DFT (r2SCAN) gives trigonal Nb3C2N (P-3m1) a crystal density of 7.90 g/cm3, an E_hull (compound itself excluded from the hull) of 71 meV per atom, a cohesive energy of the solid of 7.36 eV/atom and a DOS at E_F of 0.38 per eV per atom.